DFT-r2SCAN run on rhombohedral La3Pt2 in R-3 finished: magnetic moment = 0.00 μB/atom
r2SCAN+rVV10 run on Ca4Sb3 in I-43d finished: magnetic moment = 0.00 μB/atom
DFT-PBEsol run on Ta3Ge2 in P4/mbm finished: magnetic moment = 0.00 μB/atom
DFT-HSE06 run on rhombohedral SrHfP2 in R-3m finished: magnetic moment = 0.00 μB/atom
DFT-r2SCAN run on ZrNiIr in P63/mmc finished: magnetic moment = 0.00 μB/atom
DFT-r2SCAN run on Y2ZnSi3 in Fddd finished: magnetic moment = 0.00 μB/atom
DFT-r2SCAN run on CaPd2O4 in I41/a finished: magnetic moment = 0.20 μB/atom
DFT-HSE06 run on orthorhombic ScVO4 in Cmcm finished: magnetic moment = 0.00 μB/atom
DFT-r2SCAN run on orthorhombic CaIrZn2 in Pnma finished: magnetic moment = 0.00 μB/atom
DFT-r2SCAN run on rhombohedral CdNi2TeO6 in R3 finished: magnetic moment = 0.00 μB/atom
r2SCAN+rVV10 run on rhombohedral Ba3Ho4O9 in R32 (remark: 4f moments left out) finished: magnetic moment = 0.00 μB/atom
DFT-r2SCAN run on NbTeSe in R3m (remark: the magnetic order is undecided) finished: magnetic moment = 0.29 μB/atom
BEEF-vdW run on tetragonal Ca2PdIn8 in P4/mmm finished: magnetic moment = 0.00 μB/atom
r2SCAN+rVV10 run on tetragonal Sn2GeO6 in P42/mnm finished: magnetic moment = 0.00 μB/atom
DFT-r2SCAN run on triclinic Zn16AuSi15O48 in P1 (remark: the magnetic order is undecided) finished: magnetic moment = 0.01 μB/atom
r2SCAN+rVV10 run on CaTh2As3 in Immm finished: magnetic moment = 0.00 μB/atom